We ran HSE06 on V_N near the interfaces of SiO₂ on polar-terminated GaN (interface 2: N-polar GaN(0001̄) against SiO₂, site 3.2 Å into GaN with 4 Ga neighbours) (remark: one site in one model; this method missed its lab check) and found that its isotropic Ga-69 hyperfine coupling of the atom with the most spin (charge state 0) is 1576.8 MHz. When a single W adatom on clean Ge(100)-p(2×2) with buckled dimers (including reactions with the surface) is calculated with r2SCAN+rVV10 (remark: this method missed its lab check; may include a change of the surface itself; an atom lies within the surface; it reacts with the surface, and a lower structure may well be missing), the binding energy against the free atom (positive if bound) is 6.39 eV. We ran r2SCAN+rVV10 on SiH₂Cl₂ on an initially clean (110) surface of InAs (0.64 intact molecules per nm²) (remark: at best metastable, as a reacted form is lower in r2SCAN+rVV10) and found that its deformation energy of the surface is 0.02 eV, its deformation energy of the adsorbate is 0.01 eV, its interaction energy of the deformed adsorbate and surface is -0.57 eV, its nonlocal dispersion term of the adsorption energy is -0.28 eV, its zero-point energy change on adsorption is 0.02 eV and its highest harmonic wavenumber of the adsorbate is 2300 cm-1. When the aqueous cleavage of the Si-O bond of Si(CH3)(OH)2-OSiH3 (a cluster model of a low-k organosilicate) by OH⁻ (1 further explicit water, etchant at 1 mol/L, associative path) is calculated with ωB97M-V/C-PCM//B3LYP-D4 (remark: this method missed its lab check; with so few waters the separated reactants lie too high, so the etchant seems too reactive), the Gibbs energy of the reactant complex relative to the separated reactants (25 °C) is -35.0 kJ/mol, the Gibbs energy of the first transition state relative to the separated reactants (Si-O forms and H transfer, 25 °C) is 11.8 kJ/mol, the Gibbs energy of the intermediate relative to the separated reactants (adduct, 25 °C) is -13.5 kJ/mol, the Gibbs energy of the second transition state relative to the separated reactants (Si-O breaks, 25 °C) is -7.4 kJ/mol and the Gibbs energy of the product complex relative to the separated reactants (25 °C) is -42.2 kJ/mol.